DFT results

AFQMC on cohesion (against r2SCAN) predicts that orthorhombic beryllium silicon nitride has a correction by AFQMC to the cohesive energy of 0.01 eV per atom.
AFQMC on cohesion (against r2SCAN) gives Be3Zn2O3Te2 (#150) a correction by AFQMC to the cohesive energy of -0.11 eV per atom.
AFQMC on cohesion (against r2SCAN) predicts that Be4MgCaP4 (#164) has a correction by AFQMC to the cohesive energy of -0.07 eV per atom.
AFQMC on cohesion (against r2SCAN) predicts that B5O3N3 (Cc) has a correction by AFQMC to the cohesive energy of -0.09 eV per atom.
AFQMC on cohesion (against r2SCAN) gives TlCu3ZnS3 (Pmm2) a correction by AFQMC to the cohesive energy of -0.01 eV per atom.
AFQMC on cohesion (against r2SCAN+rVV10) gives KAuSe2 (P4/mbm) a correction by AFQMC to the cohesive energy of -0.18 eV per atom.
AFQMC on cohesion (against r2SCAN) gives beryllium molybdate (BeMoO4) (#82) a correction by AFQMC to the cohesive energy of -0.08 eV per atom.
AFQMC on cohesion (against r2SCAN) predicts that Zr3MgO4N2 (#1) has a correction by AFQMC to the cohesive energy of 0.11 eV per atom.
AFQMC on cohesion (against r2SCAN+rVV10) gives Si3PCl (P21/m) a correction by AFQMC to the cohesive energy of -0.02 eV per atom.
AFQMC on cohesion (against r2SCAN) gives InScS2 (#194) a correction by AFQMC to the cohesive energy of 0.08 eV per atom.
AFQMC on cohesion (against r2SCAN+rVV10) gives CsBiTe2 (R-3m) a correction by AFQMC to the cohesive energy of -0.12 eV per atom.
AFQMC on cohesion (against r2SCAN) gives ordered In0.25Al0.75N (#8) a correction by AFQMC to the cohesive energy of 0.07 eV per atom.
AFQMC on cohesion (against r2SCAN+rVV10) gives BeLi2GeO4 (#82) a correction by AFQMC to the cohesive energy of -0.06 eV per atom.
AFQMC on cohesion (against r2SCAN) gives silver antimonate (AgSbO3) (#12) a correction by AFQMC to the cohesive energy of -0.03 eV per atom.
AFQMC on cohesion (against r2SCAN) predicts that ilmenite NaSbO3 (R-3) has a correction by AFQMC to the cohesive energy of -0.03 eV per atom.
AFQMC on cohesion (against r2SCAN) gives Be4LiP3 (#107) a correction by AFQMC to the cohesive energy of -0.07 eV per atom.
AFQMC on cohesion (against r2SCAN+rVV10) predicts that zinc-blende aluminum phosphide has a correction by AFQMC to the cohesive energy of -0.06 eV per atom.
AFQMC on cohesion (against r2SCAN) gives Be2SiON2 (Cmc21) a correction by AFQMC to the cohesive energy of -0.03 eV per atom.